Relaxed structures from a DFT study of the ligand transfer F* + Si(CH3)4 → CH3* + SiF(CH3)3, which hands CH3 to a top Sc atom (originally bonded to 6 F) on ScF3(100) at its sixfold site

They can include metastable forms and reference structures, such as a clean host or a free molecule. Learned potentials proposed many of the starting structures, and made any amorphous part.

A slab (C4F90H12Sc30Si), relaxed in r2SCAN+rVV10 with the first 35 atoms held:
137
Lattice="12.7155 0 0 0 12.7155 0 0 0 30" pbc="T T F"
F 8.837 1.39 6.002
F 1.21 3.934 6.002
F 6.298 6.477 6
F 11.379 9.02 6.001
F 3.749 11.561 6.002
Sc 8.912 1.263 7.825
Sc 1.282 3.806 7.824
Sc 6.368 6.349 7.822
Sc 11.455 8.892 7.823
Sc 3.825 11.435 7.824
F 10.866 0.598 7.906
F 0.639 1.844 7.917
F 3.237 3.141 7.907
F 5.725 4.387 7.915
F 8.323 5.684 7.906
F 10.812 6.931 7.918
F 0.694 8.227 7.902
F 3.183 9.474 7.919
F 5.78 10.771 7.904
F 8.268 12.017 7.918
F 4.487 0.663 8.087
F 6.963 1.904 8.101
F 9.573 3.205 8.089
F 12.049 4.447 8.099
F 1.943 5.748 8.091
F 4.419 6.989 8.096
F 7.029 8.292 8.088
F 9.506 9.533 8.1
F 12.117 10.835 8.087
F 1.877 12.076 8.102
Sc 0.005 0.001 8.293
Sc 5.091 2.544 8.293
Sc 10.177 5.087 8.293
Sc 2.548 7.63 8.292
Sc 7.634 10.173 8.293
F 8.976 1.147 9.997
F 1.337 3.691 9.972
F 6.423 6.215 9.971
F 11.526 8.784 9.971
F 3.914 11.311 9.971
F 12.621 0.148 10.205
F 5.022 2.69 10.207
F 10.103 5.223 10.207
F 2.471 7.772 10.208
F 7.542 10.336 10.204
Sc 1.283 3.806 11.925
Sc 6.369 6.349 11.923
F 6.997 8.265 11.925
Sc 11.451 8.891 11.924
Sc 3.823 11.438 11.922
F 1.91 12.072 11.911
F 4.463 0.635 11.995
Sc 8.914 1.259 11.97
F 6.99 1.899 11.995
F 9.556 3.181 12
F 12.085 4.444 12.001
F 1.914 5.725 11.992
F 4.45 6.982 11.995
F 9.535 9.53 11.973
F 12.09 10.804 12.003
F 10.822 0.621 12.245
F 0.653 1.906 12.212
F 3.182 3.177 12.18
F 5.737 4.454 12.228
F 8.267 5.718 12.214
F 10.822 6.992 12.177
F 0.637 8.264 12.217
F 3.194 9.537 12.207
F 5.718 10.805 12.246
F 8.278 12.064 12.235
Sc 5.098 2.536 12.268
Sc 10.183 5.076 12.268
Sc 2.551 7.622 12.268
Sc 7.633 10.156 12.257
Sc 0.018 12.703 12.258
F 8.818 1.443 13.999
F 1.241 3.955 13.994
F 6.312 6.554 13.99
F 11.35 9.014 13.997
F 3.669 11.616 13.988
F 5.081 2.439 14.224
F 10.28 5.027 14.224
F 2.613 7.506 14.224
F 7.671 9.89 14.2
F 0.216 12.522 14.201
F 10.825 0.584 15.814
F 8.291 12.043 15.816
Sc 1.289 3.814 15.908
Sc 6.371 6.373 15.902
Sc 11.439 8.891 15.912
Sc 3.798 11.457 15.896
Sc 8.924 1.234 15.954
F 5.666 10.786 16.048
F 0.693 1.921 16.064
F 5.756 4.495 16.105
F 8.242 5.732 16.09
F 0.598 8.254 16.096
F 3.193 9.574 16.096
F 7.034 1.857 16.166
F 9.573 3.116 16.168
F 3.15 3.181 16.199
F 10.848 7.016 16.193
F 4.444 0.574 16.297
F 12.155 4.41 16.315
F 1.918 5.662 16.282
F 4.511 6.97 16.277
F 9.582 9.488 16.304
Sc 7.629 10.171 16.304
F 12.089 10.731 16.298
Sc 0.001 12.703 16.308
Sc 5.117 2.535 16.364
Sc 10.184 5.055 16.364
Sc 2.553 7.625 16.363
F 6.99 8.204 16.392
F 1.96 12.043 16.398
H 8.437 0.151 18.062
F 12.4 0.239 18.111
H 10.081 0.963 18.067
F 7.605 10.574 18.108
F 5.181 2.628 18.196
F 10.049 5.071 18.195
F 2.491 7.759 18.189
H 8.58 1.929 18.43
C 9.064 0.949 18.477
H 9.519 10.762 19.774
H 11.107 11.56 19.79
Si 9.303 0.446 20.301
C 10.139 11.497 20.292
H 11.347 1.795 20.589
H 6.996 12.331 20.554
H 7.091 1.317 21.022
H 9.922 2.734 21.05
C 7.609 0.357 21.072
C 10.38 1.743 21.095
H 10.309 11.136 21.309
H 7.67 0.064 22.122
H 10.567 1.509 22.146

A slab (C4F90H12Sc30Si), relaxed in r2SCAN+rVV10 with the first 35 atoms held:
137
Lattice="12.7155 0 0 0 12.7155 0 0 0 30" pbc="T T F"
F 8.837 1.39 6.002
F 1.21 3.934 6.002
F 6.298 6.477 6
F 11.379 9.02 6.001
F 3.749 11.561 6.002
Sc 8.912 1.263 7.825
Sc 1.282 3.806 7.824
Sc 6.368 6.349 7.822
Sc 11.455 8.892 7.823
Sc 3.825 11.435 7.824
F 10.866 0.598 7.906
F 0.639 1.844 7.917
F 3.237 3.141 7.907
F 5.725 4.387 7.915
F 8.323 5.684 7.906
F 10.812 6.931 7.918
F 0.694 8.227 7.902
F 3.183 9.474 7.919
F 5.78 10.771 7.904
F 8.268 12.017 7.918
F 4.487 0.663 8.087
F 6.963 1.904 8.101
F 9.573 3.205 8.089
F 12.049 4.447 8.099
F 1.943 5.748 8.091
F 4.419 6.989 8.096
F 7.029 8.292 8.088
F 9.506 9.533 8.1
F 12.117 10.835 8.087
F 1.877 12.076 8.102
Sc 0.005 0.001 8.293
Sc 5.091 2.544 8.293
Sc 10.177 5.087 8.293
Sc 2.548 7.63 8.292
Sc 7.634 10.173 8.293
F 8.982 1.158 9.992
F 1.339 3.7 9.973
F 6.426 6.223 9.972
F 11.531 8.799 9.971
F 3.914 11.316 9.972
F 12.619 0.131 10.207
F 5.015 2.688 10.206
F 10.095 5.204 10.207
F 2.468 7.765 10.209
F 7.54 10.319 10.206
Sc 1.283 3.807 11.926
Sc 6.368 6.35 11.925
Sc 11.451 8.892 11.924
Sc 3.824 11.439 11.923
F 1.908 12.067 11.915
F 4.458 0.637 12.005
Sc 8.913 1.259 11.965
F 6.988 1.899 11.987
F 9.552 3.182 12.034
F 12.083 4.439 12.006
F 1.908 5.727 12.01
F 4.448 6.979 11.994
F 6.994 8.265 11.952
F 9.535 9.527 11.981
F 12.085 10.806 12.036
F 10.828 6.99 12.138
F 10.823 0.628 12.247
F 0.657 1.905 12.193
F 3.183 3.183 12.181
F 5.741 4.453 12.22
F 8.267 5.723 12.216
F 0.639 8.271 12.221
F 3.199 9.535 12.202
F 5.719 10.81 12.244
F 8.282 12.062 12.207
Sc 5.098 2.538 12.267
Sc 10.183 5.08 12.269
Sc 2.552 7.624 12.27
Sc 7.634 10.158 12.263
Sc 0.019 12.706 12.262
F 8.793 1.398 13.991
F 1.234 3.93 13.998
F 6.304 6.54 13.995
F 11.334 8.964 13.997
F 3.669 11.605 13.99
F 5.08 2.454 14.224
F 10.294 5.093 14.225
F 2.623 7.515 14.226
F 7.673 9.935 14.212
F 0.228 12.56 14.208
F 10.827 0.595 15.812
Sc 8.925 1.246 15.948
Sc 1.289 3.816 15.913
Sc 6.369 6.378 15.908
Sc 11.437 8.888 15.912
Sc 3.798 11.46 15.901
F 8.292 12.06 15.896
F 0.685 1.931 16.127
F 9.589 3.133 16.067
F 5.749 4.504 16.123
F 8.241 5.738 16.107
F 0.597 8.25 16.089
F 3.186 9.581 16.11
F 5.664 10.794 16.073
F 7.037 1.882 16.152
F 3.149 3.181 16.204
F 4.444 0.582 16.281
F 12.159 4.429 16.308
F 1.925 5.663 16.274
F 4.516 6.988 16.293
F 10.841 7.025 16.267
F 9.587 9.502 16.303
Sc 7.63 10.178 16.331
F 12.099 10.729 16.254
Sc -0.001 12.705 16.316
Sc 5.117 2.54 16.363
Sc 10.185 5.059 16.361
Sc 2.552 7.629 16.366
F 6.997 8.208 16.38
F 1.962 12.053 16.409
H 10.048 0.869 18.04
F 12.354 0.171 18.121
F 7.595 10.511 18.143
H 8.297 0.374 18.221
F 5.182 2.607 18.196
F 10.03 4.953 18.191
F 2.472 7.753 18.192
H 8.754 2.141 18.258
C 9.068 1.113 18.469
H 10.781 11.703 20.153
Si 9.374 1 20.347
H 11.677 1.865 20.251
H 10.519 3.198 20.367
H 9.082 11.258 20.384
C 10.752 2.194 20.73
C 9.865 11.953 20.696
H 6.962 0.825 20.896
H 7.505 2.5 20.981
C 7.788 1.469 21.206
H 10.935 2.258 21.806
H 10.054 11.796 21.761
H 7.889 1.38 22.291

A slab (C4F90H12Sc30Si), relaxed in r2SCAN+rVV10 with the first 35 atoms held:
137
Lattice="12.7155 0 0 0 12.7155 0 0 0 30" pbc="T T F"
F 8.837 1.39 6.002
F 1.21 3.934 6.002
F 6.298 6.477 6
F 11.379 9.02 6.001
F 3.749 11.561 6.002
Sc 8.912 1.263 7.825
Sc 1.282 3.806 7.824
Sc 6.368 6.349 7.822
Sc 11.455 8.892 7.823
Sc 3.825 11.435 7.824
F 10.866 0.598 7.906
F 0.639 1.844 7.917
F 3.237 3.141 7.907
F 5.725 4.387 7.915
F 8.323 5.684 7.906
F 10.812 6.931 7.918
F 0.694 8.227 7.902
F 3.183 9.474 7.919
F 5.78 10.771 7.904
F 8.268 12.017 7.918
F 4.487 0.663 8.087
F 6.963 1.904 8.101
F 9.573 3.205 8.089
F 12.049 4.447 8.099
F 1.943 5.748 8.091
F 4.419 6.989 8.096
F 7.029 8.292 8.088
F 9.506 9.533 8.1
F 12.117 10.835 8.087
F 1.877 12.076 8.102
Sc 0.005 0.001 8.293
Sc 5.091 2.544 8.293
Sc 10.177 5.087 8.293
Sc 2.548 7.63 8.292
Sc 7.634 10.173 8.293
F 8.992 1.145 9.973
F 1.346 3.715 9.989
F 6.415 6.246 9.971
F 11.516 8.772 9.975
F 3.904 11.354 9.972
F 12.628 0.128 10.207
F 5.004 2.665 10.207
F 10.113 5.226 10.207
F 2.463 7.729 10.208
F 7.554 10.308 10.209
Sc 8.91 1.265 11.924
F 6.988 1.873 11.939
Sc 6.366 6.35 11.925
Sc 11.452 8.893 11.927
Sc 3.821 11.436 11.926
F 9.523 3.187 12.003
Sc 1.283 3.802 11.961
F 12.068 4.426 12.012
F 4.444 6.958 12.021
F 6.966 8.278 12.009
F 9.525 9.502 11.998
F 12.059 10.814 11.976
F 1.898 12.048 11.992
F 4.434 0.639 12.053
F 1.898 5.733 12.068
F 3.22 9.525 12.109
F 10.812 0.655 12.235
F 0.671 1.881 12.173
F 3.203 3.195 12.215
F 5.764 4.441 12.192
F 8.275 5.748 12.157
F 10.846 6.988 12.215
F 0.643 8.288 12.212
F 5.731 10.837 12.222
F 8.305 12.071 12.202
Sc 5.104 2.534 12.267
Sc 10.18 5.081 12.267
Sc 2.552 7.628 12.27
Sc 7.636 10.167 12.271
Sc 0.004 12.703 12.27
F 8.777 1.423 13.992
F 1.191 3.874 13.987
F 6.34 6.46 14
F 11.387 9.062 14
F 3.696 11.471 14.002
F 5.276 2.402 14.216
F 10.125 5.016 14.224
F 2.669 7.698 14.226
F 7.706 10.052 14.227
F 0.042 12.519 14.222
Sc 8.885 1.285 15.904
F 3.192 3.163 15.897
Sc 1.291 3.801 15.948
Sc 6.373 6.356 15.917
Sc 11.451 8.922 15.914
Sc 3.804 11.426 15.919
F 0.658 1.903 15.965
F 1.933 5.702 15.967
F 10.751 0.632 16.116
F 12.112 4.442 16.082
F 5.776 4.471 16.135
F 10.833 7.047 16.142
F 0.612 8.299 16.138
F 5.681 10.793 16.085
F 8.279 12.116 16.103
F 4.454 0.555 16.252
Sc 5.084 2.53 16.337
F 9.521 3.129 16.271
F 8.233 5.736 16.25
F 4.523 6.968 16.291
F 6.998 8.207 16.279
F 9.592 9.516 16.294
F 3.215 9.568 16.336
F 1.952 12.039 16.296
Sc 0 0.01 16.357
F 7.046 1.87 16.388
Sc 10.199 5.084 16.359
Sc 2.552 7.603 16.356
Sc 7.634 10.17 16.366
F 12.065 10.759 16.36
H 1.708 4.744 18.121
F 12.707 0.282 18.176
F 4.803 2.67 18.152
H 2.075 2.962 18.216
H 0.344 3.529 18.195
F 10.338 5.094 18.194
F 2.396 7.353 18.176
F 7.552 10.298 18.192
C 1.376 3.762 18.479
Si 1.373 3.929 20.378
H 11.976 5.23 20.373
H 0.672 6.294 20.351
H 3.488 5.199 20.477
H 3.802 3.463 20.556
H 12.422 2.129 20.724
H 1.339 1.48 20.775
C 0.266 5.373 20.778
C 3.133 4.255 20.898
C 0.721 2.329 21.075
H 0.178 5.518 21.857
H 3.213 4.325 21.985
H 0.698 2.362 22.167

A slab (CF89H3Sc30), relaxed in r2SCAN+rVV10 with the first 35 atoms held:
123
Lattice="12.7155 0 0 0 12.7155 0 0 0 30" pbc="T T F"
F 8.837 1.39 6.002
F 1.21 3.934 6.002
F 6.298 6.477 6
F 11.379 9.02 6.001
F 3.749 11.561 6.002
Sc 8.912 1.263 7.825
Sc 1.282 3.806 7.824
Sc 6.368 6.349 7.822
Sc 11.455 8.892 7.823
Sc 3.825 11.435 7.824
F 10.866 0.598 7.906
F 0.639 1.844 7.917
F 3.237 3.141 7.907
F 5.725 4.387 7.915
F 8.323 5.684 7.906
F 10.812 6.931 7.918
F 0.694 8.227 7.902
F 3.183 9.474 7.919
F 5.78 10.771 7.904
F 8.268 12.017 7.918
F 4.487 0.663 8.087
F 6.963 1.904 8.101
F 9.573 3.205 8.089
F 12.049 4.447 8.099
F 1.943 5.748 8.091
F 4.419 6.989 8.096
F 7.029 8.292 8.088
F 9.506 9.533 8.1
F 12.117 10.835 8.087
F 1.877 12.076 8.102
Sc 0.005 0.001 8.293
Sc 5.091 2.544 8.293
Sc 10.177 5.087 8.293
Sc 2.548 7.63 8.292
Sc 7.634 10.173 8.293
F 8.986 1.186 9.99
F 1.371 3.783 9.977
F 6.442 6.247 9.977
F 11.534 8.848 9.986
F 3.893 11.345 9.976
F 12.588 0.044 10.201
F 5.023 2.657 10.213
F 10.067 5.127 10.206
F 2.455 7.714 10.209
F 7.548 10.308 10.207
Sc 8.92 1.28 11.946
F 0.608 1.913 11.927
Sc 1.277 3.802 11.934
Sc 6.37 6.362 11.932
Sc 3.829 11.437 11.929
F 4.492 0.629 12.048
F 7.015 1.95 12.038
F 12.097 4.488 12.033
F 4.463 7.019 11.962
F 10.777 6.995 11.99
F 7.044 8.266 12.026
Sc 11.455 8.896 11.964
F 9.555 9.606 12.006
F 1.92 12.1 11.986
F 9.593 3.178 12.089
F 1.943 5.699 12.135
F 12.143 10.804 12.103
Sc 0.018 0.007 12.235
F 10.805 0.594 12.239
F 3.172 3.15 12.214
F 5.703 4.468 12.193
F 8.25 5.69 12.231
F 0.645 8.243 12.213
F 3.172 9.545 12.16
F 5.713 10.786 12.205
F 8.237 12.115 12.182
Sc 5.096 2.546 12.279
Sc 10.186 5.106 12.273
Sc 2.556 7.623 12.268
Sc 7.646 10.183 12.267
F 8.889 1.389 14.025
F 1.124 3.652 14.018
F 6.251 6.502 14.003
F 11.28 8.713 13.983
F 3.707 11.526 14.009
F 0.293 0.401 14.162
F 5.141 2.459 14.241
F 10.289 5.173 14.233
F 2.7 7.55 14.22
F 7.658 10.14 14.223
F 11.986 10.97 14.899
Sc 8.927 1.393 15.94
Sc 1.202 3.679 15.942
Sc 6.351 6.415 15.92
Sc 11.542 9.22 15.883
Sc 3.8 11.43 15.922
F 0.677 8.452 15.956
F 5.74 4.519 16.148
F 1.867 5.581 16.148
F 8.241 5.824 16.119
F 5.682 10.866 16.142
Sc 12.628 12.475 16.071
F 3.098 3.12 16.152
F 9.581 3.242 16.203
F 3.239 9.55 16.217
F 9.626 9.716 16.174
F 8.272 12.23 16.159
F 4.4 0.582 16.275
F 10.786 0.62 16.269
F 7.063 1.962 16.287
F 12.12 4.437 16.287
F 4.49 6.975 16.348
F 10.918 7.261 16.287
Sc 2.503 7.573 16.334
F 6.981 8.278 16.253
F 1.885 11.992 16.295
F 0.583 1.806 16.444
Sc 5.079 2.559 16.375
Sc 10.236 5.305 16.368
Sc 7.658 10.25 16.354
C 12.197 10.825 17.691
H 0.291 10.153 18.002
H 11.246 10.41 18.065
F 5.026 2.624 18.204
F 10.115 5.223 18.192
F 2.283 7.631 18.153
F 7.655 10.313 18.187
H 12.315 11.695 18.362
